DFT results

When Cs2HfWB2O9 in C2221 is calculated with DFT-r2SCAN, the shear modulus of elasticity is 21 GPa and the Young's modulus is 53 GPa.